When an O atom (bonded to 1 In and 3 Zn; 2.55 Å from the defect) at interstitial H (charge -1; as H on metal; nearest metals Zn at 1.6 Å, In at 1.8 Å, Zn at 2.3 Å, Zn at 3.3 Å and In at 3.4 Å) in a-InZnO (In:Zn = 1:2) is calculated with HSE06 on r2SCAN geometries (remark: such values missed their lab check; a learned potential made the glass; usually not the lowest form at this charge), the quadrupole coupling C_Q of ¹⁷O is -1.62 MHz.
We ran LAK on r2SCAN geometries on an O atom (bonded to 1 In and 2 Ga; 3.12 Å from the defect) at an O vacancy (charge +2; the missing O was bonded to 1 In and 2 Ga; nearest metals Ga at 2.1 Å, Ga at 2.4 Å, Ga at 2.8 Å, In at 3.2 Å and Ga at 3.4 Å) in amorphous In-Ga oxide (In:Ga = 1:2) (remark: such values missed their lab check; a learned potential made the glass; includes a lasting rearrangement of the glass) and found that its quadrupole coupling C_Q of ¹⁷O is 5.83 MHz.
We ran HSE06 on r2SCAN geometries on an O atom (bonded to 4 In; 2.83 Å from the defect) at an O vacancy holding one H (charge -1; as H on metal; the missing O was bonded to 3 In and 1 Ga; nearest metals In at 1.8 Å, Ga at 1.9 Å, In at 2.4 Å, In at 2.8 Å and In at 3.4 Å) in amorphous In-Ga-Zn-O (In:Ga:Zn = 10:1:1) (remark: such values missed their lab check; a learned potential made the glass; it may ionize in a larger cell; metals trap two of the electrons, and in HSE06 such forms are almost never as stable as charge +1) and found that its quadrupole coupling C_Q of ¹⁷O is 2.65 MHz.
When an O atom (bonded to 2 Ga and 1 Zn; 2.69 Å from the defect) at interstitial H (charge +1; as a hydroxyl; nearest metals Zn at 2.2 Å, Ga at 2.3 Å, Zn at 2.4 Å, Zn at 2.6 Å and Ga at 2.6 Å) in a-GaZnO (Ga:Zn = 1:1) is calculated with HSE06 on r2SCAN geometries (remark: such values missed their lab check; a learned potential made the glass), the quadrupole coupling C_Q of ¹⁷O is 6.33 MHz.